DFT results

Q: What does r2SCAN+rVV10 give for the etch step (*O)3SiF + H2O(g) + H2O(g) → (*O)2SiF(OH) + *OH + H2O(g) (H2O breaking the Si-O back bond, with a second H2O as the proton's relay) on OH-terminated SiO2(101) (α-cristobalite, single silanols, 4.9 OH nm⁻²) (1.63 nm² supercell) (remark: not checked against measurements)?
A: The energy of co-adsorption of both molecules prior to reaction (exothermic negative) is -1.25 eV, the E(separated products) − E(separated reactants) is 0.24 eV, the energy of reaction for the most favourable site examined, with reactants and products at infinite separation is -0.20 eV and the ΔE (separated reactants → adsorbed products) is -0.23 eV.

Task: estimate the RPBE//r2SCAN+rVV10 result for the etch step *GaCl2 + *N + HF(g) + H2O(g) → *GaCl2-F + *N-H + H2O(g) (HF splitting its H-F bond over GaCl2 and N, with H2O as the proton's relay) on GaN(0001), with three Cl for every four top Ga atoms (surface unit cell of 1.05 nm²) (remark: not checked against measurements; other bonds change too; the polar slab has an unscreened field).
Answer: E_ads of both molecules together before reaction (negative if bound) -0.09 eV

Task: estimate the rev-vdW-DF2//r2SCAN+rVV10 result for the etch step *Al + *NH2 + HF(g) + NH3(g) → *Al-F + NH3(g) + NH3(g) (HF turning NH2 into NH3, with NH3 as the proton's relay) on NH2/NH3-terminated AlN(0001) (3:1 ratio, all topmost Al sites occupied) (1.00 nm² supercell) (remark: not checked against measurements; the polar slab has an unscreened field).
Answer: energy of co-adsorption of both molecules prior to reaction (exothermic negative) -1.07 eV, E(separated products) − E(separated reactants) -1.66 eV and ΔE (separated reactants → adsorbed products) 0.37 eV

Task: estimate the r2SCAN+rVV10 result for the etch step (*Si)(*SiH)SiF2 + HF(g) + NH3(g) → (*SiH)SiF3 + *SiH + NH3(g) (HF breaking the Si-Si back bond, with NH3 as the proton's relay; once the site has reacted with 1 HF) on Si(110):H (1 H per top Si) (1.25 nm² supercell) (remark: not checked against measurements).
Answer: energy of co-adsorption of both molecules prior to reaction (exothermic negative) -1.02 eV, E(separated products) − E(separated reactants) -1.99 eV, ΔE (separated reactants → adsorbed products) -2.28 eV and energy required to desorb the volatile reaction product 0.30 eV

Task: estimate the HSE06-D3(BJ)//r2SCAN+rVV10 with a ωB97M-V cluster correction result for the etch step (*Ge)(*GeH)(*Si)Si(OH) + HF(g) + HF(g) → (*Ge)(*GeH)SiF(OH) + *SiH + HF(g) (HF breaking the Si-Si back bond, with a second HF as the proton's relay) on Si0.5Ge0.5(100), with OH on each dimer's Si and H on its Ge, on alternate sides of the row (at the Si that starts bonded to O at 1.66, Si at 2.36, Ge at 2.40 and Ge at 2.47 Å, whose 2.36 Å bond breaks, 1.22 nm² cell) (remark: not checked against measurements; one random arrangement of the alloy).
Answer: energy of co-adsorption of both molecules prior to reaction (exothermic negative) -1.32 eV, E(separated products) − E(separated reactants) -0.96 eV and ΔE (separated reactants → adsorbed products) -1.41 eV

Task: estimate the RPBE//r2SCAN+rVV10 result for the etch step *Hf + *OH + HF(g) + NH3(g) → *Hf-F + H2O(g) + NH3(g) (HF turning OH into H2O, with NH3 as the proton's relay) on hydroxylated (-111)-oriented monoclinic HfO2 bearing 2.3 terminal hydroxyls and 2.3 bridging hydroxyls (OH) per nm² (surface unit cell of 1.31 nm²) (remark: not checked against measurements).
Answer: E_ads of both molecules together before reaction (negative if bound) -1.05 eV, E_rxn, isolated reactants to isolated products -0.70 eV, ΔE_rxn (separated reactants → adsorbed products, before desorption) -1.60 eV and total desorption energy of both volatile products 0.89 eV

Task: estimate the r2SCAN+rVV10 result for the etch step (*N)2(*NH)SiF + HF(g) + NH3(g) → (*N)(*NH)SiF2 + *NH + NH3(g) (HF breaking the Si-N back bond (to *N), with NH3 as the proton's relay) on β-Si3N4(0001) slab capped with 6.0 OH/nm² and 6.0 NH/nm² (1.50 nm² supercell) (remark: not checked against measurements; the surface is metastable, as it has a lower form).
Answer: energy of co-adsorption of both molecules prior to reaction (exothermic negative) -1.41 eV, E(separated products) − E(separated reactants) -0.13 eV, energy of reaction for the most favourable site examined, with reactants and products at infinite separation -0.28 eV and ΔE (separated reactants → adsorbed products) -0.56 eV

Task: estimate the rev-vdW-DF2//r2SCAN+rVV10 result for the etch step *Zn + *OH + HF(g) + H2O(g) → *Zn-F + H2O(g) + H2O(g) (HF turning OH into H2O, with H2O as the proton's relay, with its F going to Zn) on a-InGaZnO4 with 6.9 OH/nm² (surface unit cell of 1.16 nm²) (remark: not checked against measurements; one patch of a glass that a learned potential made; the surface is metastable, as it has a lower form).
Answer: E_ads of both molecules together before reaction (negative if bound) -1.75 eV, E_rxn, isolated reactants to isolated products 0.71 eV, energy of reaction at the most favorable site found, from isolated reactants to desorbed products -0.27 eV and ΔE_rxn (separated reactants → adsorbed products, before desorption) -1.51 eV

Task: estimate the HSE06-D3(BJ)//r2SCAN+rVV10 result for the etch step *Al + *OH + HF(g) + H2O(g) → *Al-F + H2O(g) + H2O(g) (HF turning OH into H2O, with H2O as the proton's relay) on amorphous Al2O3 with 7.2 OH per nm² (1.11 nm² cell) (remark: not checked against measurements; one patch of a glass that a learned potential made; the surface is metastable, as it has a lower form).
Answer: E_ads of both molecules together before reaction (negative if bound) -1.50 eV, E_rxn, isolated reactants to isolated products -0.48 eV, energy of reaction at the most favorable site found, from isolated reactants to desorbed products -0.69 eV and ΔE_rxn (separated reactants → adsorbed products, before desorption) -1.47 eV

Q: What does ωB97M-V//r2SCAN+rVV10 with a CCSD(T) cluster correction give for the etch step (*Ge)2(*GeH)Ge(SH) + HF(g) + HF(g) → (*Ge)2(*GeH)GeF + HF(g) + H2S(g) (HF replacing SH, with a second HF as the proton's relay) on Ge(100)-(2×1), with one SH and one H on each dimer, and every SH on the same side of the row (at a site where one Ge atom starts bonded to S at 2.26, Ge at 2.45, Ge at 2.46, Ge at 2.50 Å, 1.28 nm² cell) (remark: not checked against measurements)?
A: The E_ads of both molecules together before reaction (negative if bound) is -0.67 eV, the E_rxn, isolated reactants to isolated products is 0.22 eV, the ΔE_rxn (separated reactants → adsorbed products, before desorption) is -0.45 eV and the total desorption energy of both volatile products is 0.67 eV.

Q: What does r2SCAN+rVV10 give for the etch step *TiCl + *O + HF(g) + HF(g) → *TiCl-F + *O-H + HF(g) (HF splitting its H-F bond over TiCl and O, with a second HF as the proton's relay) on surface-chlorinated rutile-type TiO2(110) with Cl areal densities of 2.6 nm⁻² (terminal) and 2.6 nm⁻² (bridging) (surface unit cell of 1.15 nm²) (remark: not checked against measurements; includes the strain of a crowded layer; sensitive to the slab's thickness)?
A: The E_ads of both molecules together before reaction (negative if bound) is -1.46 eV.